Calculated properties

Mg3CdTe4 in P-43m, interstitial N, an ordered alloy
functional: DD-RSH-CAM
d_NN(N–Te) at q = +2: 1.94 angstrom
d_NN(N–Te) at q = +1: 1.93 angstrom
d_NN(N–Mg) at q = 0: 2.02 angstrom
d_NN(N–Mg) at q = -1: 2.01 angstrom
d_NN(N–Mg) at q = -2: 2.04 angstrom
d_NN(N–Mg) at q = -3: 1.94 angstrom